According to PET-OMat-S (machine-learned potential), IrNiCu<sub>2</sub> (Pmm2) has a B<sub>0</sub> of 190 GPa. According to DFT-PBEsol, GaB2P3 (P3m1) has a B<sub>0</sub> of 123 GPa. At the PET-OMAD-S (machine-learned potential) level, Ti<sub>2</sub>GeN (R-3m) shows a B<sub>0</sub> of 161 GPa. According to DFT-PBEsol, BaP<sub>4</sub> (P2<sub>1</sub>/c) has a B<sub>0</sub> of 39 GPa.